monoclinic BiSbTe$_{3}$ (#8)
functional: r²SCAN+D3(BJ)
mean atomic volume: 33.9 Å^3/atom

trigonal Na$_{3}$Cl$_{2}$I (#164)
functional: DFT-PBE
electron effective mass m*: 0.37 m0

MgSiAs2 (P3m1), (11-20) surface, 8.0 Å film
functional: DFT-PBEsol
ionization energy: 4.93 eV

orthorhombic Ti$_{3}$HfO$_{8}$ (#71)
functional: MACE-MPA-0+D3(BJ) (machine-learned potential)
mean atomic volume: 11.0 Å^3/atom